Calculated properties

monolayer SnO on Rh(110) by r2SCAN+rVV10 with HSE06 band edges (remark: this method failed a lab check: a barrier's change between two contacts, against spectra) → barrier height ΦBn 2.327 eV, barrier height ΦBp 1.662 eV
MAX-phase Ti2AlN (0001)/rhombohedral Bi2Se3 (0001) stack by r2SCAN+rVV10 (remark: this method failed a lab check: work of separation) → interfacial work of separation 3.01 J m-2
NiAl/AlN (10-10) interface by r2SCAN → interface energy 2.14 J m-2
bcc Nb (110)/monoclinic InGa3N4 (010) [wurtzite (11-20)] stack by r2SCAN+rVV10 (remark: this method failed a lab check: work of separation) → interfacial work of separation 3.61 J m-2
Si→Al substitution at the WSi2(110)/Si(001) junction interface, 1.12×10¹⁴ cm⁻² by HSE06 (remark: an idealized interface; the same calculation in r2SCAN failed its lab check) → relative energy E_rel on an interior Si lattice site (main interface site taken as zero) 1.60 eV, dopant energy on the Si lattice site in the third Si atomic layer from the interface, relative to the primary interface site 0.93 eV, energy change on moving the impurity from the main interface site to the Si site in the second atomic layer of WSi2 0.00 eV, energy at the Si site in bulk WSi2 relative to the main interface site 0.46 eV
P-3m1 SrMg2Sb2(0001) on P-3m1 TiS2(0001) by r2SCAN+rVV10 with HSE06 band edges → valence band discontinuity ΔEv (positive if higher in SrMg2Sb2) 0.44 eV, conduction band discontinuity ΔEc (positive if higher in SrMg2Sb2) 1.12 eV
R-3 ZnSnF6(01-12) on P3121 GeO2(10-10) by r2SCAN+rVV10 → shortest interfacial contact distance 1.75 Å
cubic LuRh2 (100) deposited on orthorhombic TlF (100) by r2SCAN+rVV10 with HSE06 band edges (remark: this method failed a lab check: a barrier's change between two metals on one substrate) → barrier height ΦBn 0.81 eV, barrier height ΦBp 2.68 eV
LuO1.29N0.14 deposited on GaN by dielectric-dependent PBE0 (remark: a learned potential made the glass) → calculated band gap of the dielectric 4.174 eV
crystalline Cr3Ru on top of HfO2, with 2 interfacial O atoms per nm² by r2SCAN (remark: a learned potential made the glass; this method failed its lab check) → metal gate effective work function 4.104 eV
Sr/β-Ga2O3 (100) interface by r2SCAN → interface energy -5.98 J m-2
Eu on CdS(0001) by r2SCAN → interface energy -5.85 J m-2